Computed values

| crystal | space group | functional | remark | result |
|---|---|---|---|---|
| TlFe(AsO4)2 | No. 119 | r²SCAN+U | - | maximum sphere-projected spin moment 4.14 μ_B |
| SrFePdAl5 | No. 44 | r²SCAN | metallic, and in good metals electrons carry most of the heat | bulk modulus divided by modulus of rigidity 1.53; longitudinal wave speed c_L 5.67 km s⁻¹; shear-wave speed c_s 3.35 km s⁻¹; Debye velocity 3.71 km s⁻¹; Debye temperature θ_D 417 K; glass limit of κ_lat 0.98 W/mK |